- VMoNi4 (space group Pmmn): r²SCAN DOS near EF (about ±0.4 eV) 0.741 states/eV per atom
- orthorhombic NbS₄Se₄W₃ (space group No. 44): GFN1-xTB (tight binding) DOS near EF (about ±0.4 eV) 0.385 states/eV per atom
- tetragonal Ca₃Cl₂Fe₂O₄ (space group No. 139): HSE06 DOS near EF (about ±0.4 eV) 0.068 states/eV per atom, spin polarisation in the vicinity of the Fermi level -98.88 %, max. atomic spin moment ms 3.663 μ_B
- Co (space group P4132), -3% biaxial strain in the (110) plane: HSE06 DOS near EF (about ±0.4 eV) 0.329 states/eV per atom, spin polarisation in the vicinity of the Fermi level -43.67 %, max. atomic spin moment ms 2.039 μ_B; vs experiment: unstrained Co (phase not stated): ordered moment 1.71 μB (for Co, net of 3d and 4s parts, neutron diffraction)
- Ba5Ga5Ge (space group P-6m2): N12 DOS near EF (about ±0.4 eV) 0.474 states/eV per atom
- rhombohedral gold indium oxide (AuInO₂) (space group No. 166): PBEsol DOS near EF (about ±0.4 eV) 0.182 states/eV per atom
- monoclinic intermetallic TaNiPt (space group No. 12), at p = 6 GPa: PBEsol DOS near EF (about ±0.4 eV) 0.518 states/eV per atom
- trigonal niobium molybdenum selenide (NbMoSe₄) (space group No. 164), -3% strain applied along the [112̄0] axis: TASK DOS near EF (about ±0.4 eV) 0.363 states/eV per atom
- Ti3TaNb2GeSi2 (space group Cm): r²SCAN DOS near EF (about ±0.4 eV) 0.738 states/eV per atom, total-energy difference E − E(ordered Amm2) -0.111 meV/atom
- monoclinic Ba₄Mo₂O₇S (space group No. 12): r²SCAN+rVV10 DOS near EF (about ±0.4 eV) 0.382 states/eV per atom
- hexagonal HfMoSeTe₃ (space group No. 187): HSE06 DOS near EF (about ±0.4 eV) 0.205 states/eV per atom
- FeMg5Cd (space group Ama2): GAM (remark: not the ground state) DOS near EF (about ±0.4 eV) 0.720 states/eV per atom, spin polarisation in the vicinity of the Fermi level -52.31 %, max. atomic spin moment ms 2.688 μ_B
- tetragonal strontium titanium iron oxide (Sr₃TiFe₂O₉) (space group No. 123), +0.8% strain applied along the [110] axis: TASK DOS near EF (about ±0.4 eV) 0.122 states/eV per atom, spin polarisation in the vicinity of the Fermi level 38.49 %, max. atomic spin moment ms 3.622 μ_B
- Ca7Bi3O2 (space group I4/mmm), on the lattice of Sr7Bi3O2: TM DOS near EF (about ±0.4 eV) 0.498 states/eV per atom
- trigonal OSeSn (space group No. 156): rev-vdW-DF2 DOS near EF (about ±0.4 eV) 0.236 states/eV per atom
- tetragonal intermetallic Ca₂Nb₂Ni₁₁Pd (space group No. 139): BEEF-vdW DOS near EF (about ±0.4 eV) 0.837 states/eV per atom
- orthorhombic copper tin telluride (Cu₂SnTe₃) (space group No. 36): PBEsol DOS near EF (about ±0.4 eV) 0.332 states/eV per atom
- La3CeCu2O8 (space group Amm2), at 6 GPa: OFR2 (remark: doubtful: the average over energy may be far from the value at the Fermi level itself, and can even change the other way) DOS near EF (about ±0.4 eV) 0.605 states/eV per atom
- rhombohedral barium strontium copper arsenide (Ba₂SrCu₃As₃) (space group No. 155), +1% strain applied along the [112̄0] axis: r²SCAN DOS near EF (about ±0.4 eV) 0.212 states/eV per atom, energy relative to the unstrained structure 0.798 meV/atom, uniaxial stress σ (positive in tension) 1.106 GPa
- monoclinic niobium molybdenum selenide (Nb₂Mo₃Se₁₀) (space group No. 8): BEEF-vdW (remark: doubtful: the average over energy may be far from the value at the Fermi level itself, and can even change the other way) DOS near EF (about ±0.4 eV) 0.324 states/eV per atom
- tetragonal B₂Fe₅Pb (space group No. 140): PBEsol DOS near EF (about ±0.4 eV) 0.891 states/eV per atom, spin polarisation in the vicinity of the Fermi level -41.88 %, max. atomic spin moment ms 1.891 μ_B
- rhombohedral hafnium niobium oxide (HfNb₃O₈) (space group No. 166), (0001)-plane biaxial strain: +2%, cell clamped out of plane: r²SCAN DOS near EF (about ±0.4 eV) 0.792 states/eV per atom
- trigonal ordered NbS₀.₅Se₀.₅Te (space group No. 156), ordering with P3m1 symmetry, 10% of pairs unlike: optPBE-vdW DOS near EF (about ±0.4 eV) 0.719 states/eV per atom
- orthorhombic vanadium telluride (VTe₅) (space group No. 63): rVV10 DOS near EF (about ±0.4 eV) 0.408 states/eV per atom, spin polarisation in the vicinity of the Fermi level 42.41 %, max. atomic spin moment ms 1.248 μ_B